Relaxed structures from a DFT study of CH3 adsorbed on Si-terminated C54-TiSi2(111) precovered with 8.8 Si per nm²

They can include metastable forms and reference structures, such as a clean host or a free molecule. Learned potentials proposed many of the starting structures, and made any amorphous part.

A slab (CH3Si60Ti24), relaxed in rev-vdW-DF2 with the first 30 atoms held:
88
Lattice="11.8869 0 0 -3.2621 11.4608 0 0 0 22.5" pbc="T T F"
Si 0.07 2.651 6
Si 6.014 2.651 6
Si 2.945 6.471 6
Si 8.889 6.471 6
Si -0.123 10.292 6
Si 5.82 10.292 6
Si 3.042 1.896 6.934
Si 8.986 1.896 6.934
Si -0.026 5.716 6.934
Si 5.917 5.716 6.934
Si 2.849 9.536 6.934
Si 8.792 9.536 6.934
Ti 5.072 0.384 7.256
Ti 11.016 0.384 7.256
Ti 2.004 4.204 7.256
Ti 7.947 4.204 7.256
Ti -1.065 8.024 7.256
Ti 4.879 8.024 7.256
Ti -0.968 3.448 8.19
Ti 4.975 3.448 8.19
Ti 1.907 7.269 8.19
Ti 7.85 7.269 8.19
Ti -1.162 11.089 8.19
Ti 4.782 11.089 8.19
Si 1.062 1.936 8.512
Si 7.005 1.936 8.512
Si 3.937 5.757 8.512
Si 9.88 5.757 8.512
Si 0.868 9.577 8.512
Si 6.812 9.577 8.512
Si 4.016 1.185 9.427
Si 9.957 1.188 9.427
Si 0.948 5.003 9.425
Si 6.892 5.002 9.426
Si -2.118 8.825 9.425
Si 3.825 8.822 9.434
Si 2.915 3.44 9.699
Si 8.858 3.442 9.703
Si -0.158 7.261 9.698
Si 5.793 7.259 9.706
Si 2.717 11.084 9.694
Si 8.663 11.078 9.7
Si -0.039 2.657 10.677
Si 5.905 2.655 10.684
Si 2.837 6.468 10.68
Si 8.778 6.472 10.687
Si -0.236 10.294 10.682
Si 5.713 10.292 10.719
Ti 2.023 1.16 10.988
Ti 7.973 1.158 11.005
Ti -1.046 4.979 10.985
Ti 4.901 4.983 10.988
Ti 1.82 8.787 10.979
Ti 7.777 8.791 10.984
Ti 4.917 0.396 11.925
Ti 10.889 0.398 11.923
Ti 1.861 4.198 11.922
Ti 7.809 4.207 11.935
Ti -1.197 8.03 11.934
Ti 4.732 8.025 11.964
Si 3.666 10.393 12.136
Si 3.92 2.75 12.175
Si 9.873 2.755 12.17
Si 0.856 6.547 12.159
Si 6.8 6.566 12.188
Si -2.214 10.383 12.178
Si 0.959 1.903 13.195
Si 6.888 1.894 13.186
Si 3.834 5.701 13.195
Si 9.784 5.702 13.199
Si 0.787 9.567 13.197
Si 6.845 9.598 13.214
Si 2.627 8.03 13.505
Si 2.859 0.428 13.57
Si 8.829 0.452 13.552
Si -0.189 4.249 13.563
Si 5.746 4.24 13.562
Si 8.632 8.033 13.564
Si 4.685 9.589 14.196
Si 4.798 1.967 14.348
Si 10.75 1.968 14.341
Si 1.742 5.775 14.341
Si -1.317 9.599 14.342
Si 7.693 5.773 14.357
C 4.526 9.53 16.08
H 4.499 8.483 16.417
H 3.595 10.028 16.385
H 5.379 10.043 16.545

A slab (CH3Si60Ti24), relaxed in rev-vdW-DF2 with the first 30 atoms held:
88
Lattice="11.8869 0 0 -3.2621 11.4608 0 0 0 22.5" pbc="T T F"
Si 0.07 2.651 6
Si 6.014 2.651 6
Si 2.945 6.471 6
Si 8.889 6.471 6
Si -0.123 10.292 6
Si 5.82 10.292 6
Si 3.042 1.896 6.934
Si 8.986 1.896 6.934
Si -0.026 5.716 6.934
Si 5.917 5.716 6.934
Si 2.849 9.536 6.934
Si 8.792 9.536 6.934
Ti 5.072 0.384 7.256
Ti 11.016 0.384 7.256
Ti 2.004 4.204 7.256
Ti 7.947 4.204 7.256
Ti -1.065 8.024 7.256
Ti 4.879 8.024 7.256
Ti -0.968 3.448 8.19
Ti 4.975 3.448 8.19
Ti 1.907 7.269 8.19
Ti 7.85 7.269 8.19
Ti -1.162 11.089 8.19
Ti 4.782 11.089 8.19
Si 1.062 1.936 8.512
Si 7.005 1.936 8.512
Si 3.937 5.757 8.512
Si 9.88 5.757 8.512
Si 0.868 9.577 8.512
Si 6.812 9.577 8.512
Si 4.016 1.183 9.425
Si 9.96 1.182 9.426
Si 0.951 5.004 9.425
Si 6.893 5.002 9.434
Si -2.124 8.828 9.427
Si 3.822 8.825 9.427
Si 2.911 3.44 9.697
Si 8.861 3.439 9.706
Si -0.155 7.258 9.7
Si 5.785 7.264 9.694
Si 2.722 11.081 9.699
Si 8.664 11.083 9.703
Si 5.906 2.648 10.681
Si -0.04 2.652 10.686
Si 2.833 6.475 10.682
Si 8.782 6.471 10.719
Si -0.233 10.297 10.677
Si 5.712 10.296 10.684
Ti 2.023 1.158 10.985
Ti 7.97 1.162 10.988
Ti -1.042 4.971 10.983
Ti 4.888 4.966 10.978
Ti 1.829 8.801 10.988
Ti 7.779 8.798 11.005
Ti 4.929 0.377 11.922
Ti 10.878 0.387 11.935
Ti 1.872 4.21 11.934
Ti -1.192 8.039 11.923
Ti 4.723 8.037 11.926
Ti 7.8 4.206 11.965
Si 6.734 6.573 12.135
Si 3.924 2.726 12.158
Si 9.868 2.746 12.188
Si 0.855 6.563 12.177
Si -2.208 10.396 12.169
Si 3.727 10.391 12.175
Si 0.965 1.882 13.199
Si 6.904 1.881 13.195
Si 3.856 5.748 13.197
Si 9.915 5.78 13.215
Si 0.766 9.543 13.195
Si 6.694 9.536 13.186
Si 5.694 4.208 13.503
Si 2.879 0.43 13.563
Si 8.814 0.419 13.562
Si -0.186 4.213 13.564
Si 2.665 8.068 13.571
Si 8.636 8.093 13.552
Si 7.755 5.771 14.195
Si 4.811 1.955 14.34
Si 1.75 5.778 14.341
Si -1.331 9.609 14.34
Si 4.604 9.607 14.348
Si 10.762 1.954 14.357
C 7.587 5.706 16.079
H 7.577 4.659 16.415
H 6.646 6.189 16.38
H 8.43 6.233 16.548

A slab (CH3Si60Ti24), relaxed in rev-vdW-DF2 with the first 30 atoms held:
88
Lattice="11.8869 0 0 -3.2621 11.4608 0 0 0 22.5" pbc="T T F"
Si 0.07 2.651 6
Si 6.014 2.651 6
Si 2.945 6.471 6
Si 8.889 6.471 6
Si -0.123 10.292 6
Si 5.82 10.292 6
Si 3.042 1.896 6.934
Si 8.986 1.896 6.934
Si -0.026 5.716 6.934
Si 5.917 5.716 6.934
Si 2.849 9.536 6.934
Si 8.792 9.536 6.934
Ti 5.072 0.384 7.256
Ti 11.016 0.384 7.256
Ti 2.004 4.204 7.256
Ti 7.947 4.204 7.256
Ti -1.065 8.024 7.256
Ti 4.879 8.024 7.256
Ti -0.968 3.448 8.19
Ti 4.975 3.448 8.19
Ti 1.907 7.269 8.19
Ti 7.85 7.269 8.19
Ti -1.162 11.089 8.19
Ti 4.782 11.089 8.19
Si 1.062 1.936 8.512
Si 7.005 1.936 8.512
Si 3.937 5.757 8.512
Si 9.88 5.757 8.512
Si 0.868 9.577 8.512
Si 6.812 9.577 8.512
Si 4.007 1.187 9.427
Si 9.966 1.186 9.431
Si 0.932 5.005 9.449
Si 6.9 5.003 9.419
Si -2.118 8.82 9.425
Si 3.82 8.824 9.42
Si 2.904 3.448 9.72
Si 8.864 3.445 9.707
Si -0.145 7.266 9.717
Si 5.784 7.261 9.685
Si 2.715 11.085 9.697
Si 8.665 11.077 9.691
Si -0.056 2.648 10.69
Si 5.897 2.646 10.68
Si 2.84 6.477 10.677
Si 8.772 6.477 10.655
Si -0.231 10.3 10.684
Si 5.702 10.295 10.665
Ti 2.019 1.162 11
Ti 7.967 1.164 10.994
Ti 4.908 4.975 10.966
Ti 1.832 8.806 10.983
Ti 7.769 8.801 10.973
Ti -1.026 4.99 11.108
Ti 4.923 0.387 11.928
Ti 10.871 0.365 11.906
Ti 7.782 4.187 11.928
Ti -1.199 8.031 11.941
Ti 4.748 8.047 11.899
Ti 1.864 4.216 11.99
Si 3.925 2.746 12.18
Si 9.884 2.739 12.234
Si 0.895 6.595 12.208
Si 6.783 6.562 12.164
Si -2.209 10.384 12.162
Si 3.715 10.381 12.153
Si 9.567 5.826 13.044
Si 3.924 5.777 13.143
Si 0.925 1.87 13.226
Si 6.889 1.88 13.205
Si 0.783 9.541 13.207
Si 6.689 9.533 13.156
Si 8.783 0.368 13.528
Si 5.729 4.236 13.541
Si 2.867 0.437 13.566
Si -0.247 4.179 13.613
Si 2.692 8.072 13.562
Si 8.609 8.121 13.592
Si 10.716 1.708 14.319
Si 1.913 5.813 14.336
Si -1.327 9.614 14.338
Si 4.616 9.584 14.322
Si 4.801 1.972 14.367
Si 7.591 5.833 14.37
C -0.753 4.65 15.416
H 10.109 4.306 15.625
H -0.684 5.734 15.6
H -0.059 4.134 16.099
